DFT results

DFT-r2SCAN run on TiFe2CdAg4O8 (C2/m) finished: atomic volume = 13.1 Å3/atom